Computed values

Calculations on an O atom (bonded to 2 Ga and 2 Zn; 2.90 Å from the defect) at an O vacancy holding one H (charge +1; as H on metal; the missing O was bonded to 3 In and 1 Ga; nearest metals Ga at 1.8 Å, In at 2.4 Å, In at 2.5 Å, In at 2.5 Å and Ga at 3.6 Å) in amorphous In-Ga-Zn oxide (In:Ga:Zn = 2:1:2) with HSE06 on r²SCAN geometries (remark: such values missed their lab check; a learned potential made the glass) yield a ¹⁷O quadrupole coupling constant (C_Q) of 2.63 MHz.